[HSE06] diamond cubic Si in Fd-3m, interstitial Y, charge 0, spin 3/2, about Td symmetry, nucleus: Si with 4 Si at 2.33 to 2.50 Å and 1 Y at 2.84 Å, 2.84 Å from the atom with the most spin, mean of 6 alike (remark: the ground state is unsure; probably depends on the cell's size; the isotropic part lacks core polarization): ²⁹Si isotropic hyperfine coupling constant = 0.38 MHz, A_dip(²⁹Si) (A∥ = A_iso + 2A_dip) = -2.72 MHz
[RPBE on rescaled rev-vdW-DF2 geometries] one N atom filling a single Si vacancy in the uppermost plane of the Co/Si-terminated CoSi (100) facet, N relaxes off the site (remark: the same calculation in rev-vdW-DF2 missed its lab check on pure metals): impurity segregation energy, E(this site) − E(same site type 4.4 Å deep) = -1.72 eV
[RPBE on rev-vdW-DF2 geometries] Sc adatom on free-standing 1L 1H-TaS2 with one V_Ta point defect (remark: the same calculation in r2SCAN+rVV10 missed its lab check): binding strength at the deepest site, measured from the isolated atom (positive if bound) = 9.32 eV, energy relative to an adatom on the pristine sheet at its deepest site = -3.65 eV
[r2SCAN] V_O with 2 N substituting for 2 adjacent O, near the amorphous HfO2/amorphous InGaZn4O7 interface, 0.6 Å into the amorphous InGaZn4O7 from interface 1 (remark: one site in one model; shallow levels aren't counted; the defect moves or rebonds away from this site; includes a wider rearrangement of the stack): energetically favored charge state with the Fermi level at the top of the valence band of amorphous InGaZn4O7 = 4 e, stable charge q with the Fermi energy at the amorphous InGaZn4O7 conduction-band edge = 2 e
[PBE0-D3(BJ)] gas-phase reaction W(NtBu)2Br2 → W(NtBu)2Br + Br: BDE_298 = 381.5 kJ/mol, reaction entropy at a temperature of 298 K and a pressure of 1 bar = 160 J/(mol K)
[HSE06 on r2SCAN+rVV10 geometries] rock-salt-structured MgO with Mg-site Be substitution (1 in 16 f.u.), stress-free, space group R3m (remark: not checked against measurements): theoretical energy gap = 6.52 eV
[transition-state theory on rev-vdW-DF2//r2SCAN+rVV10] clean platinum (111) surface, H2 adsorbed, 1.07 nm² cell (remark: this method missed its lab check on desorption; its electronic state is in doubt): lg(k_des/s⁻¹), molecular desorption, T = 150 °C = 11.4, lg(k_des/s⁻¹), molecular desorption, T = 250 °C = 11.4, lg(k_des/s⁻¹), molecular desorption, T = 350 °C = 11.3, lg(k_des/s⁻¹), molecular desorption, T = 450 °C = 11.2
[r2SCAN on r2SCAN+rVV10 geometries] M-phase (P21/c) ZrO2 (100) film with 6 layers of metal ions and vacuum on both sides, 1×2 cell, bare (remark: not checked against measurements): surface energy γ (mean of both faces) = 1.73 J/m^2, energy above the bulk monoclinic (P21/c) polymorph = 498.8 meV per cation, size of the vacuum-level shift from one face to the other = 0.00 eV